DFT results

compound, space group, case, theory, donor ionisation energy (EC − ED) [eV], acceptor ionization energy [eV], deepest defect level measured from the nearest band edge [eV]
Ge3N4, P31c, Ge-site Fe, "r2SCAN, against HSE06's band edges", 3.04, 1.49, 1.49